Simulation summary

crystal, theory, calculated energy gap of PtTeS [eV], calculated energy gap of PtSeS [eV]
PtSeS on PtTeS, HSE06 with r2SCAN's spin-orbit shift, 1.230, 2.111